{"compound": "hydroxylated α-Al2O3(0001), with 15.3 bridging OH per nm²", "system": "reaction O-H* + Ta(NtBu)(NMe2)3 → O-Ta(NtBu)(NMe2)2* + HNMe2 (first ligand exchange), 1.37 nm² cell", "method": "r2SCAN+rVV10", "TS bond length of the new H-N bond [Å]": 1.28, "TS bond length of the new Ta-O bond [Å]": 2.31, "saddle-point distance R(O···H) of the bond broken in the reaction [Å]": 1.19, "saddle-point distance R(Ta···N) of the bond broken in the reaction [Å]": 2.17, "imaginary wavenumber of the transition state (lower limit) [1/cm]": 334}
{"compound": "bare Co(0001)", "system": "reaction NH3 → NH2* + H* (dissociative adsorption), 0.84 nm² cell", "method": "r2SCAN+rVV10", "transition-state interatomic distance of the H–N bond broken in the reaction [Å]": 1.43, "lower bound on ν‡ (imaginary mode, absolute value) [1/cm]": 1284}
{"compound": "β-Si3N4(0001) terminated with 6.0 NH2 and 6.0 NH groups per nm²", "system": "reaction N-H* + SiH3(NsBu2) → N-SiH3* + HNsBu2 (first ligand exchange; NsBu2 = di-sec-butylamido), A_cell = 1.50 nm²", "method": "r2SCAN+rVV10", "TS bond length of the new H-N bond [Å]": 1.22, "TS bond length of the new Si-N bond [Å]": 2.10, "saddle-point distance R(N···H) of the bond broken in the reaction [Å]": 1.38, "saddle-point distance R(Si···N) of the bond broken in the reaction [Å]": 1.87, "imaginary wavenumber of the transition state (lower limit) [1/cm]": 1107}